Computed values

GGA-PBEsol run on RhAl₃ [#123] finished: mean density of states in a window of roughly ±0.2 eV centred on EF = 0.401 states/eV per atom, average Fermi velocity = 7.247 10⁵ m/s
GGA-PBE run on Pb₂SeTe [#166] finished: V/N = 33 Å³ per atom
LAK run on Cd₄SSeTe₂ [#156], ordered P3m1 structure with 30% unlike-atom pairs finished: reciprocal of the direction-averaged inverse hole effective mass = 0.316 mₑ
MACE-MPA-0 (machine-learned potential) run on Mg2InAlO5 [P63/mmc] finished: V/N = 12 Å³ per atom
PBEsol+U run on MgMnF₄ [#123] finished: net magnetization = 0.8 μ_B/atom
HSE06 run on Hf₂ZrTiO₈ [#21], +0.5% equibiaxial strain in (001) finished: calculated lowest direct bandgap = 4.650 eV
PBE+U run on Gd₂LaCo₂ [#148] finished: highest spin magnetic moment among all atomic sites = 7.030 Bohr magnetons
r²SCAN run on MnPtCo₂Ni₄ [#25] finished: net magnetization = 1.3 μ_B/atom
SevenNet-l3i5 (machine-learned potential) run on SrPdGa₃ [#63], uniaxial [100] strain of +3%, laterally clamped (remark: doubtful: it relaxed to a cell whose proportions differ from the given one's by over 8%) finished: strain energy Es = 3.654 meV per atom, applied uniaxial stress (σ > 0 for tension) = 1.787 GPa
r²SCAN run on BiInH₆ [#123], ordered P4/mmm structure with 33% unlike-atom pairs (remark: doubtful: it includes the strain energy of another functional's geometry) finished: energy per atom referenced to the Fm-3m atomic arrangement = 9.093 meV per atom
SCAN run on dhcp Cu (remark: doubtful) finished: mean density of states in a window of roughly ±0.2 eV centred on EF = 0.295 states/eV per atom
LDA run on Ni [#225] finished: net magnetization = 0.6 μ_B/atom; vs measured: saturation moment per atom 0.6 μB (fcc)
GGA-PBE run on Y₅Ni₁₅B₄ [#123] finished: highest spin magnetic moment among all atomic sites = 0.000 Bohr magnetons
optB88-vdW run on NbPtSe4 [P2/m], at 8 GPa finished: mean density of states in a window of roughly ±0.2 eV centred on EF = 0.657 states/eV per atom
rev-vdW-DF2 run on TiSiTe₂ [#25], external pressure of 1.5 GPa finished: V/N = 24 Å³ per atom
GGA-PBEsol run on Sn3SiGe2 [Imm2], +1% biaxial strain in the (001) plane finished: strain energy Es = 1.317 meV per atom, mean in-plane normal stress in the tension-positive convention = 0.835 GPa
GGA-PBEsol run on MgAgN [Pnma] finished: lattice constant a = 7.599 angstrom, cell length b = 3.568 angstrom, unit cell dimension c = 5.714 angstrom, mass density = 6.267 g/cm³, average nearest-neighbor distance = 2.244 angstrom, minimum first-shell distance around Mg = 2.208 angstrom
PBE+D3(BJ) run on NbMoS₄ [#160], +0.8% axial strain in the [1-100] direction finished: lattice constant a = 3.245 angstrom, unit cell dimension c = 35.19 angstrom, mass density = 4.949 g/cm³, average nearest-neighbor distance = 2.431 angstrom, minimum first-shell distance around S = 2.412 angstrom, distance from S to its farthest first-shell neighbor = 2.456 angstrom
SevenNet-l3i5 (machine-learned potential) run on LiTaO3 [R-3c], -2.25% uniaxial strain along [1-100] finished: strain energy Es = 3.814 meV per atom, applied uniaxial stress (σ > 0 for tension) = -4.930 GPa
r²SCAN run on Cd₃FeC₄O₁₂ [#2] finished: highest spin magnetic moment among all atomic sites = 3.670 Bohr magnetons
HSE06@PBE run on CdZnW₂O₈ [#3], under +3% shear between [001] and [010] finished: calculated lowest direct bandgap = 4.774 eV
MACE-MPA-0 (machine-learned potential) run on TaInSe2 [P-6m2], +1.5% shear strain between [0001] and [1-100] finished: strain energy Es = 0.172 meV per atom, τ_shear = 0.153 GPa
r²SCAN run on AlGaB₄N₆ [#6], -3% equibiaxial strain in (001) finished: distance from N to its farthest first-shell neighbor = 1.641 angstrom, strain component in the direction normal to (001) = 0.799 %
GFN1-xTB (tight binding) run on WMo₃S₈ [#187] (remark: doubtful: it relaxed to a cell whose proportions differ from the given one's by over 8%) finished: calculated lowest direct bandgap = 0.885 eV